Simulation summary

vdW-DF2 run on C4N5Se3 (space group P-1) (remark: doubtful: it includes the strain energy of another functional's geometry) finished: formation energy per atom = 0.54 eV/atom
RPA@r2SCAN run on Ta2CoNiSi4 (tantalum cobalt nickel silicide) (space group Pm) finished: formation energy per atom = -0.29 eV/atom
DFT-r2SCAN run on Na2AgPS4 (space group I-4) finished: formation energy per atom = -0.79 eV/atom
DFT-PBEsol run on intermetallic MoMnRuZn (space group F-43m) finished: formation energy per atom = 0.06 eV/atom